First-principles data

At the rev-vdW-DF2 level, SiBrI$_{2}$* → SiI$_{2}$* + Br* on the Mo/Si-terminated (110) surface of tetragonal MoSi$_{2}$ (remark: not checked against measurements) shows an energy change of the surface reaction, each species adsorbed on its own of -0.12 eV.
According to r2SCAN+rVV10, the reaction Al-O + H2O → Al-OH + H-O of one molecule with one Al-O bond in amorphous phase of LaAlO$_{3}$ (mean over 3 typical bonds) (remark: this method missed its lab check on reaction energies; a learned potential made the glass; the search is unsure in glasses with a metal; many such bonds gave no path; at some sites the attacked bond doesn't fully break) has a reaction energy relative to the gas-phase molecule and the pristine glass (negative = exothermic) of 0.31 eV.
According to RPBE//rev-vdW-DF2, the reaction CH2CH2C(O)CHCCCH* → CH2CH2CO* + CHCCCH* on Ir(100) (remark: not checked against measurements) has an energy change of the surface reaction, each species adsorbed on its own of -0.64 eV.
According to PBE0-D3(BJ) on r2SCAN+rVV10 geometries, the reaction Hf-O + CH3OH → Hf-OCH3 + H-O of one molecule with one Hf-O bond in amorphous phase of HfSiO$_{4}$ (lowest found in a search over such bonds) (remark: the same calculation in r2SCAN+rVV10 missed its lab check on reaction energies; a learned potential made the glass; the search is unsure in glasses with a metal; the attacked bond doesn't fully break) has a reaction energy relative to the gas-phase molecule and the pristine glass (negative = exothermic) of -1.35 eV.
At the RPBE//rev-vdW-DF2 level, CH$_{3}$CH$_{2}$CH$_{2}$CH$_{2}$(ads) → CH$_{3}$CH$_{2}$CH$_{2}$CH(ads) + H(ads) on Al/Cu-terminated θ-CuAl$_{2}$(101) (remark: not checked against measurements) shows an energy change of the surface reaction, each species adsorbed on its own of 0.67 eV.
According to optB88-vdW//rev-vdW-DF2, the splitting of adsorbed CN into C and N adatoms on Al/Co-terminated CoAl(110) (remark: not checked against measurements) has an energy change of the surface reaction, each species adsorbed on its own of -0.06 eV.
According to optB88-vdW//rev-vdW-DF2, the reaction SiH3Cl* → SiH3* + Cl* on Si-terminated C54-TiSi2(111) precovered with 5.9 I per nm² (1.36 nm² cell) (remark: not checked against measurements; the surface itself rearranges; the layer has a lower arrangement that the search missed) has an energy change of the surface reaction, each species adsorbed on its own of -0.03 eV.
According to optB88-vdW//rev-vdW-DF2, the surface reaction Ni(PF$_{3}$)$_{4}$_ads → Ni(PF$_{3}$)$_{3}$_ads + PF$_{3}$_ads on NiAl(100), Al termination (remark: this method puts whole depositions too far uphill) has an energy change of the surface reaction, each species adsorbed on its own of -3.19 eV.
At the RPBE//rev-vdW-DF2 level, the elementary step CH$_{3}$C(CH)N* → CH$_{3}$CN* + CH* over (Ni,Si)-terminated NiSi(010) indexed with b < a < c (remark: not checked against measurements) shows an energy change of the surface reaction, each species adsorbed on its own of -0.05 eV.
According to r2SCAN on r2SCAN+rVV10 geometries, the reaction Si-O + NH3 → Si-NH2 + H-O of one molecule with one Si-O bond in amorphous phase of CaMgSi$_{2}$O$_{6}$ (at one 1.62 Å bond picked for a low transition state, with the attacked Si bonded to 4 O, and the leaving O to 1 Si, 2 Mg and 1 Ca at angles of 77°, 96° and 147° to the bond) (remark: the same calculation in r2SCAN+rVV10 missed its lab check on reaction energies; a learned potential made the glass; other bonds change too; the search is unsure in glasses with a metal; the attacked bond doesn't fully break) has a reaction energy relative to the gas-phase molecule and the pristine glass (negative = exothermic) of 1.00 eV.
At the rev-vdW-DF2//r2SCAN+rVV10 level, the ligand transfer F* + TiCl4 → Cl* + TiFCl3, which hands Cl to a top Al atom (originally bonded to 3 O and 3 F; already with 1 Cl in place of as many F) on fluorinated α-phase Al$_{2}$O$_{3}$(0001) with 15.3 F per square nanometre (1.37 nm² cell) (remark: not checked against measurements; a surface atom is also pulled from its site; the product has a lower form) shows a reaction energy from the separated reactants to the separated products of 1.91 eV and an E$_{des}$ of the gaseous product of 0.49 eV.
At the r2SCAN+rVV10//rev-vdW-DF2 level, the surface reaction CH$_{3}$NN_ads → CH$_{2}$NN_ads + H_ads on single-crystal Pt(111) (remark: not checked against measurements) shows an energy change of the surface reaction, each species adsorbed on its own of 0.16 eV.
At the r2SCAN+rVV10 level, the etch step (*Ge)(*GeCl)(*Si)SiCl + H(g) → Si-H-Ge, with the radical bridging the two atoms whose bond has parted (H• breaking the Si-Ge back bond, from the Si side) on Si$_{0.5}$Ge$_{0.5}$(100)-(2×1) with one Cl per dimer atom (1.22 nm² cell) (remark: not checked against measurements; one random arrangement of the alloy; the product isn't quite the equation's) shows an energy of reaction at the most stable site found, referenced to the separated reactants of -0.99 eV.
At the r2SCAN+rVV10 level, the reaction Ge-Se + HF → Ge-F + H-Se of one molecule with one Ge-Se bond in amorphous phase of GeSe$_{2}$ (at one 2.4 Å bond picked for a low product, with the attacked Ge bonded to 4 Se, and the leaving Se to 2 Ge at an angle of 79° to the bond) (remark: this method missed its lab check on reaction energies; a learned potential made the glass) shows a reaction energy relative to the gas-phase molecule and the pristine glass (negative = exothermic) of -0.30 eV.
According to r2SCAN+rVV10, the reaction SiH3* → SiH2* + H* (decomposition of an adsorbed fragment; the group's H moves to a surface N atom that is two bonds from its site, and its Si atom bonds to a surface In atom that is three or more bonds from its site) at two bonded surface atoms (In-H and N-SiH3) on otherwise uncovered (10$\bar{1}$0) surface of InN (1.61 nm² cell) (remark: not checked against measurements) has a reaction energy to the product, at the best site found of -0.81 eV.
According to r2SCAN+rVV10//rev-vdW-DF2, the reaction CH2* → CH* + H* on Al-terminated D023-ZrAl3(110) (remark: not checked against measurements) has an energy change of the surface reaction, each species adsorbed on its own of 0.32 eV.